Simulation summary

We ran DFT-PBEsol on Ge11Si in Cm, #8 ((010) biaxial strain, ε = +0.5%) and found that its maximum first-shell bond length around silicon is 2.430 angstrom and its lattice strain perpendicular to the (010) planes is -0.227 %.

We ran DFT-PBEsol on GeSi2N4 in Pm, #6 ((100) biaxial strain, ε = -0.5%) and found that its maximum first-shell bond length around silicon is 1.764 angstrom and its lattice strain perpendicular to the (100) planes is 0.400 %.

When PdNi3Ge2Si2 in Pm, #6 ((100) biaxial strain, ε = +1.6%) is calculated with DFT-PBEsol, the maximum first-shell bond length around silicon is 2.844 angstrom and the lattice strain perpendicular to the (100) planes is -1.461 %.

When Ti3PtSi4 in Pm (+1.6% biaxial strain in the (001) plane) is calculated with DFT-PBEsol, the maximum first-shell bond length around silicon is 2.749 angstrom and the lattice strain perpendicular to the (001) planes is -2.246 %.

We ran DFT-PBE on TiSi2O6 in C222, #21 and found that its maximum first-shell bond length around silicon is 1.642 angstrom.

We ran DFT (LDA) on SnSi5 in C2/m, #12 ((100) biaxial strain, ε = -3%) and found that its maximum first-shell bond length around silicon is 2.554 angstrom and its lattice strain perpendicular to the (100) planes is 2.300 %.

We ran DFT-r2SCAN on Hf2ZrNiSi4 in Pm, #6 (+2% strain applied along the [010] axis) and found that its maximum first-shell bond length around silicon is 2.969 angstrom and its mean ε_trans is -0.975 %.

We ran DFT-PBEsol on HfTi3Si4 in Pm, #6 (-2.4% strain applied along the [001] axis) and found that its maximum first-shell bond length around silicon is 2.799 angstrom and its mean ε_trans is 0.681 %.

When CoNi3Si8 in Pmmm, #47 ((001) biaxial strain, ε = +2%) is calculated with DFT-PBE, the maximum first-shell bond length around silicon is 2.383 angstrom and the lattice strain perpendicular to the (001) planes is -1.435 %.

When Pt5RuGe2Si in Pm (+1% biaxial strain in the (100) plane) is calculated with DFT-PBE, the maximum first-shell bond length around silicon is 2.562 angstrom and the lattice strain perpendicular to the (100) planes is -1.550 %.

We ran DFT-PBE on SnSiO4 in P21, #4 ((100) biaxial strain, ε = +1.6%) and found that its maximum first-shell bond length around silicon is 1.642 angstrom and its lattice strain perpendicular to the (100) planes is -1.365 %.

When TiVSi4 in Amm2, #38 (-1.5% strain applied along the [001] axis) is calculated with DFT-PBE, the maximum first-shell bond length around silicon is 3.004 angstrom and the mean ε_trans is 0.320 %.

We ran DFT-r2SCAN on Ge3Si5 in Cmm2 (+0.8% uniaxial strain along [010]) and found that its maximum first-shell bond length around silicon is 2.405 angstrom and its mean ε_trans is -0.154 %.

When TiNb2TaSi4 in Pmm2 (-1% uniaxial strain along [100]) is calculated with DFT-PBEsol, the maximum first-shell bond length around silicon is 2.943 angstrom and the mean ε_trans is 0.520 %.

When Pt2GeSi in Pmc21, #26 (-1.5% strain applied along the [010] axis) is calculated with DFT (LDA), the maximum first-shell bond length around silicon is 2.953 angstrom and the mean ε_trans is 0.531 %.

We ran DFT-PBE on Pt2Ni2GeSi3 in Pm, #6 ((010) biaxial strain, ε = -1%) and found that its maximum first-shell bond length around silicon is 2.725 angstrom and its lattice strain perpendicular to the (010) planes is 1.181 %.

We ran DFT-PBEsol on CoPdSi2 in P21, #4 ((100) biaxial strain, ε = +2%) and found that its maximum first-shell bond length around silicon is 3.045 angstrom and its lattice strain perpendicular to the (100) planes is -2.209 %.

When Co3Ni2Si10 in C2/m (+1% uniaxial strain along [010]) is calculated with DFT-PBE, the maximum first-shell bond length around silicon is 2.714 angstrom and the mean ε_trans is -0.293 %.

When RuCoNiSi6 in Imm2, #44 ((001) biaxial strain, ε = +0.5%) is calculated with DFT-PBE, the maximum first-shell bond length around silicon is 2.956 angstrom and the lattice strain perpendicular to the (001) planes is -0.526 %.

We ran DFT-PBEsol on Si5C4Ge in Cm, #8 (+0.5% strain applied along the [100] axis) and found that its maximum first-shell bond length around silicon is 1.969 angstrom and its mean ε_trans is -0.099 %.

We ran DFT-PBEsol on SiGe in Pm, #6 (-3% strain applied along the [001] axis) and found that its maximum first-shell bond length around silicon is 2.413 angstrom and its mean ε_trans is 0.680 %.

We ran DFT-PBEsol on LaYRu6Si4 in Pmmm, #47 ((010) biaxial strain, ε = -2%) and found that its maximum first-shell bond length around silicon is 2.406 angstrom and its lattice strain perpendicular to the (010) planes is 1.896 %.

When Mg2CdIn2SiO8 in Cm, #8 ((001) biaxial strain, ε = +0.8%) is calculated with DFT-r2SCAN, the maximum first-shell bond length around silicon is 1.805 angstrom and the lattice strain perpendicular to the (001) planes is -0.944 %.

When YScSi2O7 in C2, #5 ((100) biaxial strain, ε = -0.8%) is calculated with DFT-PBEsol, the maximum first-shell bond length around silicon is 1.658 angstrom and the lattice strain perpendicular to the (100) planes is 0.657 %.